Calculated properties

Task: estimate the r2SCAN result for Ga_Cd in SnCdSe2 in #123 (1 in 8).
Answer: ΔE_sub 0.4 eV

Task: estimate the r2SCAN result for Ta17VN9 in Cm.
Answer: a 11.12 angstrom, lattice parameter b 9.144 angstrom and lattice parameter c 7.225 angstrom

Task: estimate the HSE06 result for Mn2CoSn in #216.
Answer: density of states within about 0.2 eV of the Fermi energy 0.115 states/eV per atom, spin polarisation near the Fermi level 99.98 % and maximum local spin moment 3.918 Bohr magnetons

Task: estimate the SevenNet-l3i5 (machine-learned potential) result for W_Ta in La2TaIr3Si4 in #115 (1 in 4).
Answer: ΔE_sub 0.2 eV

Task: estimate the r2SCAN result for CaCuSn in Pnma.
Answer: a 7.402 angstrom, lattice parameter b 4.557 angstrom and lattice parameter c 7.834 angstrom

Q: What does rVV10 give for the (001) face of CaMgIn in #129 (16.4 Å film) (remark: doubtful)?
A: The density of states within about 0.2 eV of the Fermi energy is 0.602 states/eV per atom.

Task: estimate the PET-MAD-S 1.6 (machine-learned potential) result for MgCd2Y3Cu3 in #38.
Answer: compression modulus 63 GPa

Q: What does HSE06+D3 give for Li2HfBr6 in #162?
A: The a is 6.666 angstrom, the lattice parameter c is 6.447 angstrom, the density ρ is 4.497 g/cm³, the mean nearest-neighbor separation is 2.630 angstrom and the average interlayer spacing is 6.447 angstrom.

Task: estimate the LDA result for Si substituting for C in TlBC4N4 in C2/c (1 in 16) (remark: doubtful: it includes the strain energy of another functional's geometry).
Answer: ΔE_sub 1.3 eV

Q: What does PBEsol give for a (10-11)-oriented slab of Pt2PdIn4 (about 7 Å thick (on the ordered crystal's own axes), with Mg for the outermost In) (remark: doubtful)?
A: The density of states within about 0.2 eV of the Fermi energy is 0.405 states/eV per atom.

Q: What does HSE06 give for Cl_S in CsAcS2 in #166 (1 in 14)?
A: The theoretical maximum bandgap in the neighbourhood of the Fermi energy is 3.546 eV and the theoretical energy gap between occupied and unoccupied states is 0.000 eV.

Q: What does HSE06 give for a (11-20)-oriented slab of AuSnAs (about 8 Å thick (on the ordered crystal's own axes), with Hg for the outermost Au)?
A: The work function Φ is 4.1 eV.